r2SCAN gives Ca2Pd2Sn (space group C2/c) a magnetic moment of 0.0 μB per atom.

HSEsol gives Ba2H2O (space group Ibam) a calculated minimum direct band gap of 3.40 eV, a calculated band gap including spin-orbit coupling of 3.20 eV, a ρ of 4.10 g/cc and a decomposition energy ΔEd (compound minus competing phases) of 53 meV atom⁻¹.

r2SCAN predicts that La3SnO2 (space group I4/mmm, No. 139) has an E_f of -2.4 eV atom⁻¹.

Boltzmann equation in r2SCAN+rVV10 gives stannite Cu2CdSiTe4 (space group I-42m, No. 121) a fractional contribution of intermode tunnelling to κph at T = 300 K from the phonon Boltzmann equation in r2SCAN of 2.00 %, a highest-to-lowest directional ratio of lattice thermal conductivity κl at 300 K obtained by solving the BTE with r2SCAN force constants of 1.28, a lowest principal lattice thermal conductivity at 300 K from the phonon Boltzmann equation with r2SCAN force constants of 4.18 W/(m·K), a mean fractional phonon linewidth at T = 300 K from r²SCAN Boltzmann transport calculations of 1.60 %, a BTE-calculated mean phonon thermal conductivity κph at 300 K using the r²SCAN functional of 4.97 W/(m·K) and an average lattice thermal conductivity at 300 K for a grain size of 20 nm (r2SCAN+rVV10) of 1.366 W/(m·K).

PBEsol predicts that Tb2Al3Ge4 (space group Cmce) has a volume of 19 Å³/atom.

r2SCANh predicts that Si3As4 (space group P-43m, No. 215) (remark: without LO-TO splitting) has a top zone-centre optical mode of 439 cm⁻¹.

r2SCAN, from the elastic constants gives BiGaTeO6 (space group P312, No. 149) a vL (polycrystal) of 5.79 km s⁻¹, a polycrystalline shear wave velocity vs of 3.07 km s⁻¹ and a Debye characteristic temperature from elastic data of 431 K.

HSE06 predicts that MgZnS2 (space group P-4m2, No. 115) has a calculated minimum direct band gap of 3.85 eV.